DFT results

monoclinic InTlMgCl₄ [Cm] was studied in r2SCAN, where its mean atomic volume equals 27.0 Å³/atom.
rhombohedral WTi₂B₆ [R3̄m] was studied in PBEsol, where its mean atomic volume equals 8.4 Å³/atom.
tetragonal AlRh₄Mg₃ [P4/mmm] was studied in r2SCAN, where its mean atomic volume equals 14.3 Å³/atom.
Within PBEsol, tetragonal Pt₂MoZr₃ [P4/mmm] is found to have a mean atomic volume of 18.0 Å³/atom.
Within HSE03, rhombohedral ZnPb₃Se₂Te₂ [R3̄m] is found to have a mean atomic volume of 29.0 Å³/atom.
tetragonal Au₅AgPt₂ [I4/mmm] (uniaxial strain ε = -2% along [110]) was studied in PET-OMAD-S (machine-learned potential), where its mean atomic volume equals 16.3 Å³/atom.
Within r2SCAN, zinc blende magnesium selenide (biaxially strained by +0.8% in the (001) plane) is found to have a mean atomic volume of 26.3 Å³/atom.
rhombohedral AgRbF₂ [R3̄m] was studied in PET-MAD-S 1.6+D3(BJ) (machine-learned potential), where its mean atomic volume equals 23.7 Å³/atom.
Within r2SCAN, monoclinic NbCrSr₂O₆ [C2/m] (uniaxial strain ε = +3% along [010]) (remark: not the ground state) is found to have a mean atomic volume of 12.4 Å³/atom.
Within r2SCAN, monoclinic Al₂Ga₄N₄SbP [Cm] is found to have a mean atomic volume of 14.6 Å³/atom.
Within r2SCAN, tetragonal Al₂GaIn₃As₆ [P4̄m2] is found to have a mean atomic volume of 25.5 Å³/atom.
Within HSE03, cubic Sc₄PSe₃ [Pm3̄m] (biaxially strained by -2% in the (111) plane) is found to have a mean atomic volume of 19.3 Å³/atom.